Simulation summary

1. Mg2GeO4 (Cmc21): MACE-MPA-0+D3(BJ) (machine-learned potential) ΔH_f -2.49 eV atom⁻¹